DFT results

When oxygen-vacancy–fluorine complex near the interface of an amorphous ZrO2 film on amorphous Al2O3 (a-Al2O3 side of interface 1, d = 0.9 Å) is calculated with HSE06 (remark: one site in one model; includes a wider rearrangement of the stack; a lower structure may be missing; not checked against measurements), the binding energy (positive if bound) relative to interstitial F 5.5 Å into the amorphous Al2O3, Fermi level at the VBM of amorphous ZrO2 is 1.90 eV and the E_bind (> 0 if bound) relative to interstitial F 5.5 Å into amorphous Al2O3, EF at mid-gap (a-ZrO2) is 1.90 eV.